Calculated properties

We ran DD-RSH-CAM on the fluorine interstitial (Fᵢ) in Bi₃SbTe₆ [#166] (an ordered alloy) and found that its F–Bi nearest-neighbour bond length for charge +1 is 2.21 Å and its F–Bi nearest-neighbour bond length for charge -1 is 2.50 Å.